Computed values

When a Ga atom (neighbours O at 1.79, 1.80, 1.87 and 1.91 Å; nearest metal Zn at 2.93 Å; 2.42 Å from the defect) at interstitial H (charge +1; as a hydroxyl; nearest metals Ga at 2.4 Å, Ga at 2.5 Å, Ga at 2.8 Å, Ga at 2.8 Å and In at 3.2 Å) in In-Ga-Zn oxide (amorphous, 2:3:1 metal atomic ratio) is calculated with LAK ΔSCF on r2SCAN geometries (remark: not checked against measurements; a learned potential made the glass; without the cell's charged background, about 0.2 eV higher per unit of positive charge), the Ga 2p core-level binding energy shift relative to the Ga average in the defect-free film is 0.44 eV.

We ran HSE06 ΔSCF on r2SCAN geometries on O_As-As_Ga in cubic gallium(III) arsenide (charge +1, atom: Ga with 1 O at 2.00 Å and 3 As at 2.44 to 2.51 Å, 2.0 Å from the defect) (remark: such values missed their lab check, which had only other elements; one k-point can split like atoms by about 0.3 eV) and found that its ΔEB(Ga 2p) relative to the perfect crystal is 0.60 eV.

When a Ga atom (with a share of the trapped electrons; neighbours O at 1.84, 1.91 and 1.91 Å; nearest metal In at 2.67 Å; 1.42 Å from the defect) at an O vacancy (charge 0; the missing O was bonded to 1 In, 1 Ga and 1 Zn; nearest metals In at 1.4 Å, Ga at 1.4 Å, Zn at 2.6 Å, Zn at 3.4 Å and Zn at 3.5 Å) in amorphous InGaZnO4 of low density (5.24 g/cm³) is calculated with HSE06 ΔSCF on r2SCAN geometries (remark: not checked against measurements; a learned potential made the glass), the Ga 2p core-level binding energy shift relative to the Ga average in the defect-free film is 0.04 eV.

When a Ga atom (with a share of the trapped electrons; neighbours O at 1.94, 2.01, 2.06 and 2.10 Å; nearest metal Ga at 2.44 Å; 1.48 Å from the defect) at an O vacancy holding one H (charge -1; as H on metal; the missing O was bonded to 3 Ga; nearest metals Ga at 1.5 Å, Ga at 1.6 Å, Ga at 2.1 Å, Ga at 2.7 Å and Ga at 3.4 Å) in amorphous In-Ga-Zn oxide (In:Ga:Zn = 1:4:1) is calculated with HSE06 ΔSCF on r2SCAN geometries (remark: not checked against measurements; a learned potential made the glass; metals trap two of the electrons, and in HSE06 such forms are almost never as stable as charge +1; without the cell's charged background, about 0.2 eV higher per unit of positive charge), the Ga 2p core-level binding energy shift relative to the Ga average in the defect-free film is -0.71 eV.